* hexagonal Al2 N3 Sc1 in P6̄m2, +1.5% strain along the [11̄00] axis, no transverse cell relaxation: DFT-PBEsol E_strained − E_unstrained 1.995 meV atom⁻¹, σ (uniaxial, tension positive) 4.060 GPa
* full-Heusler LuPd₂Sn, +2.25% [001]/[110] shear strain: MACE-MPA-0 (machine-learned potential) E_strained − E_unstrained 1.472 meV atom⁻¹, shear stress σs 1.128 GPa
* tetragonal Ge2 Hf1 O8 Zr1 in I4̄m2, biaxial ε∥ = +0.8%, (100) plane: PET-MAD-S 1.6 (machine-learned potential) E_strained − E_unstrained 2.279 meV atom⁻¹, avg. in-plane stress (+ = tension) 3.830 GPa
* NiSi2 in Fm-3m, +2% biaxial strain in the (001) plane, other dimensions held: MACE-MPA-0 (machine-learned potential) E_strained − E_unstrained 10.76 meV atom⁻¹, avg. in-plane stress (+ = tension) 6.025 GPa